DFT results

- zirconium nitride chloride, 2D sheet, -0.75% uniaxial strain in its plane, at right angles to a shortest lattice vector: SevenNet-0 (machine-learned potential) energy difference ΔE with respect to the unstrained lattice 0.319 meV atom⁻¹, σ_2D (uniaxial, tensile positive) -0.702 N/m